{"formula": "ordered Ni₂Ge₀.₅Sn₀.₅", "sg": "No. 187", "xc": "DFT-PBEsol", "E_form [eV per atom]": -0.2}